Computed values

- M-phase (P21/c) HfO₂ (1̄01) film with 8 layers of metal ions and vacuum on both sides, with 2 H2O taken up on each face per 35 Å² cell: r2SCAN+rVV10 (remark: not checked against measurements) ECoN in cation layer 1 from the surface (mean of both sides) 6.2, ECoN in cation layer 2 from the surface (mean of both sides) 6.8, ECoN in cation layer 3 from the surface (mean of both sides) 6.7, ECoN in cation layer 4 from the surface (mean of both sides) 6.8
- M-phase (P21/c) Hf₀.₅Zr₀.₅O₂ (010) film with 6 layers of metal ions and vacuum on both sides, Hf and Zr in alternate planes, in-plane lattice relaxed, with areas as cut, bare: r2SCAN+rVV10 (remark: not checked against measurements) CN_eff (cation layer 1 from the higher-E_vac side) 5.2, CN_eff (cation layer 2 from the higher-E_vac side) 6.5, CN_eff (cation layer 3 from the higher-E_vac side) 6.6, CN_eff (cation layer 4 from the higher-E_vac side) 6.6, CN_eff (cation layer 5 from the higher-E_vac side) 6.4, CN_eff (cation layer 6 from the higher-E_vac side) 5.2
- free-standing ZrO₂ slab (parent phase: tetragonal P42/nmc, orientation: (101), cation layers: 3), indexed on a 3.6 × 3.6 × 5.2 Å cell, with 4 H2O taken up on each face per 45 Å² cell: r2SCAN+rVV10 (remark: not checked against measurements) ECoN in cation layer 1 from the surface (mean of both sides) 6.0, ECoN in cation layer 2 from the surface (mean of both sides) 6.4
- unsupported 6-cation-layer slab model of the rutile (P42/mnm) SnO₂ (100) surface, 2×1 cell, with 1 × (O replaced by 2 Cl) on each face per 30 Å² cell: r2SCAN+rVV10 (remark: not checked against measurements) ECoN in cation layer 1 from the surface (mean of both sides) 5.3, ECoN in cation layer 2 from the surface (mean of both sides) 5.9, ECoN in cation layer 3 from the surface (mean of both sides) 6.0
- unsupported (001) nanosheet of 6 cation layers taken from the θ polymorph of Al₂O₃ (C2/m), indexed on a 11.8 × 2.9 × 5.6 Å cell, 2×1 cell, with 1 H2O taken up on each face per 34 Å² cell: r2SCAN+rVV10 (remark: not checked against measurements) ECoN in cation layer 1 from the surface (mean of both sides) 4.8, ECoN in cation layer 2 from the surface (mean of both sides) 4.9, ECoN in cation layer 3 from the surface (mean of both sides) 4.9
- a free-standing (001) film of 6 cation layers cut from anatase (I41/amd) TiO2, bare: r2SCAN+rVV10 (remark: not checked against measurements) ECoN in cation layer 1 from the surface (mean of both sides) 4.2, ECoN in cation layer 2 from the surface (mean of both sides) 6.0, ECoN in cation layer 3 from the surface (mean of both sides) 6.0